Computed values

[r²SCAN] ruthenium iridium phosphide RuIrP [No. 216]: G-modulus = 84.7 GPa, Young's modulus = 231 GPa, Poisson ratio = 0.36, D_calc = 12.7 g/cm³, bulk modulus = 283 GPa, Ranganathan–Ostoja-Starzewski anisotropy index = 3.0